HSE06 on r2SCAN geometries run on amorphous mixed oxide of indium, gallium and zinc in the atomic proportions 1:2:1, H atom (of a hydroxyl; nearest O at 0.969 and 2.73 Å; its O has Ga at 1.88 Å (which has 4 O), Zn at 2.07 Å (4 O)) at interstitial H (charge -1; as a hydroxyl; nearest metals Ga at 2.4 Å, Zn at 2.6 Å, In at 3.0 Å, Ga at 3.1 Å and Ga at 3.5 Å) (remark: such values missed their lab check, which had only other elements; a learned potential made the glass; it may ionize in a larger cell; metals trap two of the electrons, and in HSE06 such forms are almost never as stable as charge +1) finished: quadrupolar coupling C_Q(²H) = 0.296 MHz, asymmetry parameter of the nuclear quadrupole interaction = 0.07
r2SCAN run on a-In-Ga-O (cation ratio In:Ga = 1:2), H atom (of a hydroxyl; nearest O at 0.977 and 1.82 Å; its O has Ga at 1.88 Å (which has 5 O), Ga at 1.88 Å (5 O)) at interstitial H (charge -1; as a hydroxyl; nearest metals Ga at 2.4 Å, Ga at 2.4 Å, Ga at 2.5 Å, In at 2.6 Å and Ga at 3.1 Å) (remark: such values missed their lab check, which had only other elements; a learned potential made the glass; metals trap two of the electrons, and in HSE06 such forms are almost never as stable as charge +1; includes a lasting rearrangement of the glass) finished: quadrupolar coupling C_Q(²H) = 0.244 MHz, asymmetry parameter of the nuclear quadrupole interaction = 0.12